DFT results

1. L21 MnCo₂Si, W_Mn, 1-in-8 replacement: SCAN+rVV10 mean density of states in a window of roughly ±0.4 eV centred on EF 0.252 states/eV per atom, spin polarization around the Fermi energy 98.71 %, net spin magnetisation per cell 39 μ_B, highest spin moment of any atom 3.277 μ_B
2. rhombohedral BaRhZn₂ [No. 160], Fe_Rh, 1-in-8 replacement: DFT-r2SCAN length of lattice vector a 4.395 angstrom, c-axis lattice parameter 16.99 angstrom, average nearest-neighbor distance at the 6-coordinate dopant site 2.561 angstrom, relative change in volume per atom 0.252 %
3. tetragonal YHf₄Ru₅ [No. 123], (101) facet, thickness t = 12.7 Å: HISS (remark: doubtful: it includes the strain energy of another functional's geometry) surface energy σ 2.83 J m-2
4. cubic Ba₂ZrTiO₆ [No. 225], La_Zr, 1-in-4 replacement: DFT-HSE06 (remark: doubtful: it includes the strain energy of another functional's geometry) ΔE_sub 5.20 eV
5. MgInBi [F-43m], neutral Mg interstitial, 24-atom cell, from the pure elements: SCAN (remark: doubtful: it includes the strain energy of another functional's geometry) formation enthalpy 0.06 eV
6. orthorhombic MgSnPAs [No. 24], In_Mg, 1-in-10 replacement: AM05 (remark: doubtful: it includes the strain energy of another functional's geometry) ΔE_sub 1.18 eV
7. monoclinic La₂Pd₂Au₃ [No. 12], (001) facet, thickness t = 13.4 Å: HSEsol vacuum work function 4.38 eV
8. tetragonal LaMnFeSi₂ [No. 119], (100) facet, thickness t = 7.9 Å: DFT-r2SCAN surface energy σ 1.58 J m-2
9. full-Heusler MnCo₂Sn, Ge_Co, doped with 6.25% germanium: DFT-r2SCAN mean density of states in a window of roughly ±0.4 eV centred on EF 0.367 states/eV per atom, spin polarization around the Fermi energy 15.35 %, net spin magnetisation per cell 45.1 μ_B, highest spin moment of any atom 3.598 μ_B
10. tetragonal CeIr₂Sn₂ [No. 129]: DFT-r2SCAN net magnetic moment μ 0.20 Bohr magnetons per atom
11. HfTa3C2As2 [P3m1], (11-20) surface, 8.3 Å film: DFT-PBEsol vacuum work function 4.17 eV
12. orthorhombic Cd₂HgS₂Se [No. 36], (100) facet, thickness t = 18.9 Å: DFT-HSE06 average nearest-neighbor distance 2.536 angstrom, film thickness (nucleus to nucleus) 17.25 angstrom, minimum atomic pair distance r_min 2.453 angstrom
13. monoclinic Ag₇Cu₂ [No. 12], (100) facet, thickness t = 4.3 Å: DFT-PBEsol surface energy σ 1.26 J m-2
14. monoclinic GaAl₃PSb₃ [No. 6], Si_Al (site 1 of 3), 1-in-12 replacement: DFT-PBEsol computed largest energy gap near the Fermi level 0.262 eV, computed ε(lowest unoccupied) − ε(highest occupied) 0.000 eV
15. orthorhombic ordered Cd₀.₅Zn₀.₅S [No. 31], (110) facet, thickness t = 10.2 Å: r²SCAN+rVV10+SOC ionization potential 6.18 eV
16. In8Sn [I4/mmm], (110) surface, 13.6 Å film: DFT-PBEsol computed bandgap energy 0.00 eV
17. hexagonal TiPdAl [No. 194], (101̄0) facet, thickness t = 11.5 Å: r²SCAN+SOC mean density of states in a window of roughly ±0.2 eV centred on EF 0.856 states/eV per atom
18. Ni4ZnO5 [Immm]: DFT-r2SCAN (remark: not the ground state) length of lattice vector a 2.974 angstrom, lattice constant b 4.197 angstrom, c-axis lattice parameter 14.86 angstrom, D_calc 6.806 g/cm3, average nearest-neighbor distance 2.086 angstrom, minimum atomic pair distance r_min 2.081 angstrom
19. orthorhombic WMo₃Se₆Te₂ [No. 44], neutral Oᵢ, 24-atom host supercell, chemical potentials taken from the elemental phases: DFT (LDA) (remark: doubtful: it includes the strain energy of another functional's geometry) formation enthalpy 0.33 eV
20. orthorhombic MoPt₂Si₃ [No. 26], neutral Vac_Pt (10-fold site), 24-atom host supercell, chemical potentials taken from the elemental phases: MS1 (remark: doubtful: it includes the strain energy of another functional's geometry) formation enthalpy 2.63 eV
21. Y2Sc2Ag3Hg5 [P1]: DFT-PBEsol mean density of states in a window of roughly ±0.4 eV centred on EF 0.628 states/eV per atom
22. rhombohedral Ir₂Ni₃ [No. 166], (101̄1) facet, thickness t = 4.5 Å: DFT-PBEsol net magnetic moment μ 0.45 Bohr magnetons per atom
23. rhombohedral ordered W₀.₁₂₅Mo₀.₈₇₅ [No. 166], neutral Vac_Mo (site 1 of 3), Mo-rich case, periodic cell with 32 atoms: PET-OMat-S (machine-learned potential) formation enthalpy 3.04 eV
24. tetragonal Ti₄VGa₅ [No. 123]: r²SCAN+D3(BJ)-ATM mean density of states in a window of roughly ±0.2 eV centred on EF 0.614 states/eV per atom
25. tetragonal NbCoAl₅ [No. 123], neutral Vac_Al (11-fold site), 28-atom host supercell, chemical potentials taken from the elemental phases: DFT-r2SCAN (remark: doubtful) formation enthalpy 1.72 eV
26. cubic Rb₂LaOsO₆ [No. 225], Sc_La, 1-in-4 replacement: r²SCAN+SOC ΔE_sub 1.04 eV
27. cubic TiNbF₆ [No. 225]: PBEsol+DMFT largest lasting magnetic moment of any d shell in the paramagnetic regime 1.887 μ_B, largest instantaneous d-shell magnetic moment 2.044 μ_B
28. monoclinic FeIr₄Rh₃ [No. 12]: DFT-r2SCAN minimum atomic pair distance r_min 2.651 angstrom
29. TiAl7 [C2/m], neutral Al vacancy (site 2 of 4), 32-atom cell, Al-rich: optB86b-vdW (remark: doubtful: it includes the strain energy of another functional's geometry) formation enthalpy 0.64 eV
30. CaY2AlO [P4/mmm]: HISS mean density of states in a window of roughly ±0.4 eV centred on EF 0.370 states/eV per atom, VRH shear modulus G 59.70 GPa, Young's modulus (Voigt–Reuss–Hill average) 143.4 GPa, elastic stiffness c11 158.6 GPa, elastic stiffness c12 53.20 GPa, elastic stiffness c13 39.51 GPa
31. monoclinic Th₂PAsO [No. 10]: SevenNet-l3i5 (machine-learned potential) bulk modulus B 91 GPa
32. Ti5Si3 [P63/mcm], Nb substituting for Ti (8-fold site), 1 in 30: DFT-PBEsol ΔE_sub 0.26 eV